Simulation summary

When BOH* → OH* + B* on Mo(321) is calculated with optB88-vdW//rev-vdW-DF2 (remark: not checked against measurements), the energy change of the surface reaction, each species adsorbed on its own is -0.33 eV.

When acetic acid adsorbed on hydroxylated monoclinic HfO2(-111), with 2.3 terminal OH, 2.3 bridging OH and 2.3 H2O per nm² (coverage 0.76 per nm², reacted: split into C2H3O2 (on Hf) and H (on O), 1 O-H bond opened) is calculated with RPBE-D3//r2SCAN+rVV10 (remark: not checked against measurements; other products may be lower), the adsorption energy with surface reaction, referenced to the gas-phase molecule (exothermic negative) is -1.29 eV.

We ran transition-state theory on optB88-vdW//r2SCAN+rVV10 on the reaction Hf(NMe2)4 → HfC8H24N4(H2)* (in which the surface's O-H bond parts, with what it took from the surface in brackets; Hf(NMe2)4 = tetrakis(dimethylamido)hafnium) on native oxide of tungsten, modeled as amorphous WO3 with 4.1 OH per nm² (at a gas pressure of 10 Pa, in a 1.46 nm² simulation cell) (remark: r2SCAN+rVV10 missed its lab check on sticking probabilities; no saddle was found; one patch of a glass that a learned potential made) and found that its lg(r_f / s⁻¹) per site, reverse reaction excluded, T = 250 °C is 4.1.

When an H atom (neighbours Zn at 1.78 Å (which has 4 O), Zn at 1.79 Å (3 O); nearest O at 2.38 and 2.42 Å) with the most spin in its sphere at interstitial H (charge 0; as H on metal; nearest metals Zn at 1.8 Å, Zn at 1.8 Å, Ga at 3.1 Å, In at 3.1 Å and Zn at 3.2 Å) in amorphous indium gallium zinc oxide with an atomic ratio of In:Ga:Zn = 1:1:4 is calculated with r²SCAN (remark: a learned potential made the glass; the structure isn't a minimum in HSE06; this form is never the stable one in HSE06), the spin-up minus spin-down s-electron count in the atomic PAW sphere is 0.177 electrons.

We ran r2SCAN+rVV10 on the ligand transfer F* + CCl4 → Cl* + CFCl3, which hands Cl to a top Al atom (originally bonded to 3 O and 3 F) on fluorinated α-Al2O3(0001), with 15.3 F per nm² (1.37 nm² cell) (remark: a surface atom is also pulled from its site; the product has a lower form) and found that its ZPE correction to the reaction energy (separated reactants → separated products) is 0.00 eV.

We ran r²SCAN on w-AlN:Sc with Sc at 37.5% of cation sites (cell relaxed to zero stress, single Al30Sc18N48 SQS, all units switched together via the layered hexagonal phase) (remark: not checked against measurements) and found that its total energy change on polarization reversal with the dopant configuration frozen is -0.6 meV per formula unit.

When a 3-atom Au cluster on Ag(111) (unreacted with the surface) is calculated with RPBE (remark: the same calculation in r2SCAN+rVV10 missed its lab check), the energy of the heaped or upright form less the flat-lying form is 0.43 eV.

When the Mg-decorated Σ3(112)/[1-10] STGB in fcc-Al (dopant on Al site, 1.28 dopant atoms/nm²) is calculated with PBEsol + Landauer transport (remark: the same calculation in r2SCAN missed its lab check on pure metals' clean boundaries; the solute changed the boundary's structure; may not be converged), the ΔRA relative to the clean boundary is 0 fΩ m², the RA product is 0.296 fΩ m², the mean probability of electron backscattering at the interface is 30.6 % and the Landauer conductance per unit cross-sectional area is 1.036 ×10¹⁵ S/m².

We ran CCSD(T)//ωB97X-D3(BJ) on the gas-phase dissociative ionization e⁻ + AlMe(OiPr) → AlMe⁺ + OiPr + 2 e⁻ (remark: not checked against measurements) and found that its thermodynamic threshold energy at 0 K is 11.31 eV.

When the aqueous conversion of [Cu(C2H6O7P2)(H2O)]⁻ (distorted T-shaped, singlet, ligand bound by 2 phosphoryl O, protonated at alcohol O and phosphoryl O ×2) to [Cu(C2H6O7P2)(H2O)2]⁻ (tetrahedral, singlet, ligand bound by 2 phosphoryl O, protonated at alcohol O and phosphoryl O ×2) (balanced by liquid water; ligand, in any protonation state: 1-hydroxyethane-1,1-diphosphonate) is calculated with ωB97M-V/SMD//B3LYP-D4 with no outer waters (remark: not checked against measurements), the standard Gibbs energy change (ΔG°, 25 °C) is 5.8 kJ/mol.

When a vacant O site at the 180° domain wall lying in the (100) plane of the polar o-phase (Pca2₁) of ZrO2 (with the tetragonal pattern reversed and the polar layers in register, charge +2, defect at (0.25, 0.75, 0.25) of the non-polar parent's cell, 3-fold O site, one defect per 51 Å² of wall) is calculated with LDA on r2SCAN+rVV10 geometries (remark: not checked against measurements; uncorrected for its images' field, which can attract the wall), the magnitude of ΔE between the domains on either side of the wall is 0.004 eV.

We ran RPBE//r2SCAN+rVV10 on the reaction Ni* + 2 Cl* + 2 HCOOH(g) → Ni vacancy + Ni(HCOO)2(g) + 2 HCl(g) at a top Ni atom (originally bonded to 5 Cl) on NiCl2(10-14) surface (1.44 nm² supercell) (remark: r2SCAN+rVV10 missed its lab check on which materials etch; another spin state is close in energy) and found that its ΔE_rxn per atom removed (overall reaction) is 2.20 eV.